{"formula": "ThHfO₄ (111̄)", "sg": "No. 13", "case": "against: InP", "xc": "band alignment (HSE06, as a correction to r2SCAN)", "barrier height for electron injection from InP (HSE06) [eV]": 2.90, "HSE06 valence band offset (hole barrier) from InP [eV]": 2.09, "lower of the electron and hole barriers from InP (HSE06, most stable facet) [eV]": 2.09}